Simulation summary

Formula & Symmetry & Functional & Debye characteristic temperature from elastic data [K] \\
\hline
MoIr$_{3}$Pt$_{2}$ & C2/m & DFT-PBEsol & 405.6 \\